Task: estimate the HSE result for the magnesium cadmium zinc sulfide MgCd$_2$Zn$_3$S$_6$ (space group Cm, monoclinic).
Answer: calculated energy gap 2.79 eV

Task: estimate the GGA-PBEsol result for rock-salt indium nitride (space group Fm$\bar{3}$m, cubic) (+1.5% axial strain in the [110] direction).
Answer: calculated energy gap 0.00 eV
As measured, InN (phase not stated) has a band gap of 0.7 eV (298 K, low doping, approximate).